{"formula": "ScIrCoIn", "sg": "F-43m", "case": "Hf substituting for Sc, 1 in 8", "xc": "DFT (PBEsol)", "remark": "doubtful", "spin polarization near the Fermi level [%]": 6.87, "total spin moment per cell [μ_B]": 0.706, "largest atomic spin magnetic moment [μ_B]": 0.132}
{"formula": "VPd3Au12", "sg": "P4/mmm", "case": "neutral V-on-Au antisite (site 2 of 5), 32-atom cell", "xc": "DFT (PBEsol)", "spin polarization near the Fermi level [%]": 32.49, "total spin moment per cell [μ_B]": 7.771, "largest atomic spin magnetic moment [μ_B]": 2.271}
{"formula": "FePdP (iron palladium phosphide)", "sg": "P4/nmm", "case": "(100)-oriented surface, d_slab = 7.2 Å", "xc": "DFT (PBEsol)", "remark": "doubtful", "spin polarization near the Fermi level [%]": -20.52}
{"formula": "Cr2Hf2C3", "sg": "R3m", "xc": "DFT (PBEsol)", "remark": "doubtful: the result may have an error that comes from the set-up or the analysis", "spin polarization near the Fermi level [%]": 23.16}
{"formula": "VO (vanadium oxide)", "case": "(11-20) surface slab, ~9 Å thick", "xc": "DFT (r2SCAN)", "remark": "doubtful", "spin polarization near the Fermi level [%]": 99.99, "largest atomic spin magnetic moment [μ_B]": 2.698}
{"formula": "RhNiPt3 intermetallic", "sg": "Cm", "xc": "DFT (PBEsol)", "spin polarization near the Fermi level [%]": -10.29, "largest atomic spin magnetic moment [μ_B]": 0.496, "energy of mixing ΔE_mix (reference states: RhNi4 and RhPt4, both in space group I4/m) [meV per atom]": -28.44}
{"formula": "CoIn5 intermetallic", "sg": "I4/mcm", "case": "(100)-oriented surface, d_slab = 3.5 Å", "xc": "DFT (r2SCAN)", "spin polarization near the Fermi level [%]": 18.25, "largest atomic spin magnetic moment [μ_B]": 1.107}
{"formula": "MoNi14Ge (molybdenum nickel germanide)", "sg": "P4/mmm", "case": "Cu_Ni defect (site 4 of 5), 1 out of 28", "xc": "DFT (PBEsol)", "remark": "doubtful: the average over energy may be far from the value at the Fermi level itself, and can even change the other way", "spin polarization near the Fermi level [%]": -22.49}
{"formula": "A15 V3Au", "sg": "Pm-3n", "case": "Pt_Au defect, 1 out of 8", "xc": "TASK", "spin polarization near the Fermi level [%]": 15.95, "largest atomic spin magnetic moment [μ_B]": 1.124}
{"formula": "RhCo intermetallic", "case": "(110) surface slab, ~9 Å thick ({100} of the parent cubic lattice), outermost Co replaced by Ni", "xc": "HISS", "spin polarization near the Fermi level [%]": -50.45, "largest atomic spin magnetic moment [μ_B]": 2.241}
{"formula": "MgSc3S (magnesium scandium sulfide)", "sg": "Pm-3m", "case": "Fe_Mg defect, 1 out of 8", "xc": "HISS", "spin polarization near the Fermi level [%]": 3.88, "total spin moment per cell [μ_B]": 0.862, "largest atomic spin magnetic moment [μ_B]": 3.915}
{"formula": "Sr3NbFe2O9 (strontium niobium iron oxide)", "sg": "P-3m1", "case": "neutral V_Fe defect, 45 atoms/cell", "xc": "DFT (r2SCAN)", "remark": "doubtful", "spin polarization near the Fermi level [%]": 41.85}